Computed values

Q: What does r2SCAN on HSE06 geometries give for F on O's site next to Sr on Hf's site in monoclinic HfO2 in P21/c (charge 0, spin 1/2, on the O site with 3 Hf at a mean 2.08 Å, about C1 symmetry, nucleus: O with 2 Hf at 2.03 to 2.10 Å, 1 O at 2.09 Å and 1 Sr at 2.37 Å, with the most spin) (remark: this charge is never the stable one)?
A: The ¹⁷O quadrupole coupling constant is -8.39 MHz and the atomic spin population (Voronoi partitioning) is 0.531 electrons.

Task: estimate the r2SCAN on HSE06 geometries result for Pd on Al's site in alpha-Al2O3 in R-3c (charge -2, spin 1/2, about C1 symmetry, nucleus: O with 3 Al at 1.80 to 1.92 Å and 1 Pd at 2.30 Å, 2.3 Å from the atom with the most spin) (remark: the sign means little, as η is near 1).
Answer: ¹⁷O quadrupole coupling constant 2.01 MHz